Computed values

r²SCAN+rVV10 gives Sn3Ge3Se2Te4 (#8) a volume of 28 Å³ per atom.

DFT (PBEsol) predicts that the ytterbium scandium rhodium telluride YbScRh2Te2 (#115) (+1% isotropic strain within the (001) plane) has a volume of 21 Å³ per atom.

DFT-LDA predicts that PbGeSeO6 (#149) (-0.75% uniaxial strain parallel to [0001]) has a volume of 12 Å³ per atom.

HSE06+D3(BJ) gives W3ZrS6Te2 (Imm2) (+1% uniaxial strain along [001]) a volume of 19 Å³ per atom.